DFT results

| compound | symmetry | system | theory | remark | result |
|---|---|---|---|---|---|
| W4SeTe7 | Pm, monoclinic | neutral Se on the Te site (Se(Te)) (site 4 of 7), vs. pure elements, 24 atoms/cell | PET-MAD-S 1.6 (machine-learned potential) | doubtful: it includes the strain energy of another functional's geometry | formation energy -0.79 eV |
| Mo4S3Se4Te | Pm, monoclinic | neutral missing Se atom (v(Se)) (site 1 of 4), periodic cell with 24 atoms | r2SCAN+D3(BJ) | - | average nearest-neighbor outward relaxation at the defect site -0.042 Å; largest displacement of a host atom 0.101 Å |
| Ga2AsSb | Pmm2 | - | hybrid DFT (HSE06) | doubtful: the step to a band edge, which was taken from another method's bands, may not hold here | computed HOMO-LUMO gap 0.000 eV |
| Al2S3(10-10) slab | R-3c, rhombohedral | film 3.5 angstroms in thickness | hybrid DFT (HSE06) | - | ionization energy 7.03 eV |
| ZnGeN2(11-20) slab | R3m, rhombohedral | film 4.8 angstroms in thickness | DFT (PBEsol) | - | ionization energy 5.65 eV |
| B2NP(11-20) slab | R3m, rhombohedral | film 5.8 angstroms in thickness | DFT (r2SCAN) | - | E_surf -0.07 J/m^2 |
| GaNbC2 | P63mc | neutral Ga vacancy, 32-atom cell | DFT (PBE) | - | net μ_spin per cell 1.062 μB; largest local magnetic moment (spin contribution) 0.118 μB |
| wolframite-type MgWO4(001) slab | - | film 9.9 angstroms in thickness | DFT (r2SCAN) | doubtful: it includes the strain energy of another functional's geometry | E_surf 1.30 J/m^2 |
| InAlSb2(11-20) slab | R3m, rhombohedral | film 11.2 angstroms in thickness | DFT (LDA) | - | computed band gap 0.53 eV |
| MgC2(001) slab | I4/mmm, tetragonal | film 8.4 angstroms in thickness | DFT (PBEsol) | - | ionization energy 6.85 eV |
| SiC | P3m1, trigonal | C-site P (P(C)) (site 2 of 5), 1/20 substitution | DFT (PBEsol) | doubtful: it includes the strain energy of another functional's geometry | substitution energy 2.34 eV |
| RuNi | R-3m, rhombohedral | Ni-site Pt (Pt(Ni)), -0.8% (0001) biaxial strain ({111} of the parent cubic lattice), 12.5% Pt-doped | DFT (PBE) | - | density of states within about 0.4 eV of the Fermi energy 1.293 states/eV per atom |
| GaAlN2(100) slab | Pmn21, orthorhombic | film 7.9 angstroms in thickness | DFT (LDA) | doubtful: it includes the strain energy of another functional's geometry | E_surf 2.22 J/m^2 |
| Hg2MgSTe2(100) slab | Imm2, orthorhombic | film 6.7 angstroms in thickness | DFT (PBEsol) | - | ionization energy 5.05 eV |
| HfSSe | - | neutral Hf vacancy in a sheet, 36-atom cell | hybrid DFT (HSE06) | - | E_vac − E_CBM 6.34 eV |
| Ti3NbCN3 | R3m, rhombohedral | - | DFT (PBEsol) | doubtful: it includes the strain energy of another functional's geometry | formation energy from the elements -1.58 eV atom⁻¹ |